Simulation summary

With DFT (PBEsol), we obtain for Sn_Ni at the (011) twin boundary of MnP-type NiSi (1 solute atom per 0.66 nm²) (remark: not checked against measurements) a Rice-Wang change in work of separation per solute atom, solute left in its as-cleaved position (negative if embrittling) of -2.85 eV.
Calculations on the Ga–H complex (Ga_Si–H_i) in α-quartz silicon(IV) oxide [P3221, trigonal] (ground-state structure at each charge state q) with DD-r²SCAN (remark: the pair may not be bound; not checked against measurements) yield a (0/2−) thermodynamic transition level above the valence band edge of 8.36 eV, a shift per unit pressure of the (0/-2) defect level measured from the valence band edge, ET − EV of 34 meV/GPa and a pressure coefficient of the (0/-2) transition level relative to the conduction band, as depth below the CBM of 95 meV/GPa.
With r2SCAN meta-GGA, we obtain for GaSb [F-43m] (under a constant hydrostatic tension of 2 GPa, in tension along [111], other stresses relaxed, stress and strain counted from the hydrostatic state) (remark: not checked against measurements) an ideal strength in tension (first peak of the true stress vs. strain curve) of 7.56 GPa and an engineering strain corresponding to the ideal tensile strength of 13.8 %.
With r2SCAN meta-GGA, we obtain for a Zn atom (bonded to 5 O; 3.76 Å from the defect) at an O vacancy with one H 3.4 Å away (charge -1; as H on metal; the missing O was bonded to 2 Ga and 2 Zn; the metals nearest to the vacant site are Zn at 1.3 Å, Zn at 1.6 Å, Ga at 2.3 Å, In at 2.8 Å and Ga at 3.2 Å) in a-InGaZnO4 obtained at a quenching rate of 3 K ps⁻¹ (remark: such values missed their lab check; a learned potential made the glass; it may ionize in a larger cell; metals trap two of the electrons, and in HSE06 such forms are almost never as stable as charge +1) a ⁶⁷Zn quadrupole coupling C_Q (eQV_zz/h) of 12.7 MHz and an EFG asymmetry parameter η of 0.53.